CuCaAs in I4₁md was studied in PBEsol, where its elastic stiffness c33 equals 167.6 GPa, its elastic stiffness c44 equals 35.67 GPa, its Poisson's ratio (Hill) equals 0.275, its polycrystalline longitudinal sound velocity equals 4.976 km s⁻¹, its polycrystalline shear wave velocity equals 2.771 km s⁻¹ and its Debye temperature ΘD from the average sound velocity equals 340.6 K. Co₆HfSi₆ in P6/mmm was studied in PBEsol, where its elastic stiffness c33 equals 522.6 GPa, its elastic stiffness c44 equals 125.7 GPa, its Poisson's ratio (Hill) equals 0.240, its polycrystalline longitudinal sound velocity equals 7.306 km s⁻¹, its polycrystalline shear wave velocity equals 4.275 km s⁻¹ and its Debye temperature ΘD from the average sound velocity equals 622.7 K. Within PBEsol, Pd5Au2Sb in I4/mmm is found to have an elastic stiffness c33 of 216.3 GPa, an elastic stiffness c44 of 73.52 GPa, a Poisson's ratio (Hill) of 0.387, a polycrystalline longitudinal sound velocity of 4.210 km s⁻¹, a polycrystalline shear wave velocity of 1.807 km s⁻¹ and a Debye temperature ΘD from the average sound velocity of 242.5 K. Within PBEsol, Cd3Zn2SSe4 in R3m is found to have an elastic stiffness c33 of 101.8 GPa, an elastic stiffness c44 of 16.57 GPa, a Poisson's ratio (Hill) of 0.348, a polycrystalline longitudinal sound velocity of 3.938 km s⁻¹, a polycrystalline shear wave velocity of 1.902 km s⁻¹ and a Debye temperature ΘD from the average sound velocity of 217.4 K. Within PBEsol, Ta2W4CN5 in P3m1 is found to have an elastic stiffness c33 of 815.6 GPa, an elastic stiffness c44 of 175.4 GPa and a Poisson's ratio (Hill) of 0.263. In₃Pd₂RuMg₃ in P6̄2m was studied in PBEsol, where its elastic stiffness c33 equals 100.8 GPa, its elastic stiffness c44 equals 40.84 GPa, its frequency of the highest optical mode at Γ in the computed cell equals 246.4 cm-1, its Poisson's ratio (Hill) equals 0.333, its polycrystalline longitudinal sound velocity equals 4.354 km s⁻¹ and its polycrystalline shear wave velocity equals 2.179 km s⁻¹. Within PBEsol, Y4ScSb5 in I4/m is found to have an elastic stiffness c33 of 162.6 GPa, an elastic stiffness c44 of 22.59 GPa, a Poisson's ratio (Hill) of 0.266, a polycrystalline longitudinal sound velocity of 4.386 km s⁻¹, a polycrystalline shear wave velocity of 2.478 km s⁻¹ and a Debye temperature ΘD from the average sound velocity of 270.8 K. Sc4ZnC2Bi in P-6m2 was studied in PBEsol, where its elastic stiffness c33 equals 128.4 GPa, its elastic stiffness c44 equals 28.58 GPa, its Poisson's ratio (Hill) equals 0.285, its polycrystalline longitudinal sound velocity equals 5.082 km s⁻¹, its polycrystalline shear wave velocity equals 2.785 km s⁻¹ and its Debye temperature ΘD from the average sound velocity equals 355.6 K. Pd₃Ta in P6₃/mmc was studied in PBEsol, where its elastic stiffness c33 equals 400.3 GPa, its elastic stiffness c44 equals 70.08 GPa, its Poisson's ratio (Hill) equals 0.317, its polycrystalline longitudinal sound velocity equals 5.151 km s⁻¹, its polycrystalline shear wave velocity equals 2.668 km s⁻¹ and its Debye temperature ΘD from the average sound velocity equals 360.9 K. ZrHfSbAs in P3̄m1 was studied in PBEsol, where its elastic stiffness c33 equals 187.1 GPa, its elastic stiffness c44 equals 116.5 GPa, its Poisson's ratio (Hill) equals 0.277, its polycrystalline longitudinal sound velocity equals 4.740 km s⁻¹, its polycrystalline shear wave velocity equals 2.631 km s⁻¹ and its Debye temperature ΘD from the average sound velocity equals 314.3 K. Within PBEsol, V₄C₃Si in P6₃/mmc is found to have an elastic stiffness c33 of 425.1 GPa, an elastic stiffness c44 of 192.8 GPa and a Poisson's ratio (Hill) of 0.245. Ga₃RuY₃Ge₂ in P6̄2m was studied in PBEsol, where its elastic stiffness c33 equals 183.7 GPa, its elastic stiffness c44 equals 85.46 GPa, its Poisson's ratio (Hill) equals 0.240, its polycrystalline longitudinal sound velocity equals 5.108 km s⁻¹, its polycrystalline shear wave velocity equals 2.988 km s⁻¹ and its Debye temperature ΘD from the average sound velocity equals 368.5 K.